amorphous 2:1:3 indium-gallium-zinc oxide, In atom (bonded to 5 O; 2.92 Å from the defect) at interstitial H (charge -1; as a hydroxyl; nearest metals Zn at 2.5 Å, Ga at 2.7 Å, Zn at 2.7 Å, In at 2.9 Å and In at 2.9 Å) / LAK on r²SCAN geometries (remark: such values missed their lab check, which had only other elements; a learned potential made the glass; it may ionize in a larger cell; metals trap two of the electrons, and in HSE06 such forms are almost never as stable as charge +1; includes a lasting rearrangement of the glass) / quadrupole coupling C_Q of ¹¹⁵In: 308 MHz